Calculations on Ba₂Cu₂CoO₂Se₂ [I4/mmm] with PBEsol yield a density of electronic states g(E) within roughly 0.2 eV on either side of the Fermi level of 0.449 states/eV per atom, a spin polarization around the Fermi energy of -56.30 %, a G_VRH of 38.35 GPa, an aggregate Young's modulus Y (VRH) of 98.59 GPa, a C11 of 134.0 GPa and a C12 of 57.01 GPa.
Calculations on Ag₂TeS [Cmc2₁] with PBEsol yield a density of electronic states g(E) within roughly 0.2 eV on either side of the Fermi level of 0.161 states/eV per atom, a G_VRH of 12.14 GPa, an aggregate Young's modulus Y (VRH) of 34.00 GPa, a Poisson's ratio from the Hill-averaged bulk and shear moduli of 0.400, a v_L (polycrystal) of 3.319 km/s and a polycrystalline transverse sound velocity of 1.356 km/s.
With r²SCAN+SOC, we obtain for lanthanum palladium zinc germanide (LaPdZnGe₂) [I-4m2] a density of electronic states g(E) within roughly 0.2 eV on either side of the Fermi level of 0.243 states/eV per atom.
With LDA, we obtain for NbW₂S₄Te₂ [Cm] (at 4.5 GPa) a density of electronic states g(E) within roughly 0.2 eV on either side of the Fermi level of 0.438 states/eV per atom.